Simulation summary

Calculations on an O vacancy with added 2 H near the interface of orthorhombic Hf0.5Zr0.5O2(100) on amorphous SiO2 (0.3 Å beyond interface 1, inside orthorhombic Hf0.5Zr0.5O2) with r2SCAN meta-GGA (remark: one site in one model; a metastable level in HSE06; includes a wider rearrangement of the stack; the same calculation in HSE06 missed its lab check) yield an E_t − E_V (+2/+1, o-Hf0.5Zr0.5O2) of 3.97 eV and an E_t − E_V (+1/0, o-Hf0.5Zr0.5O2) of 2.05 eV.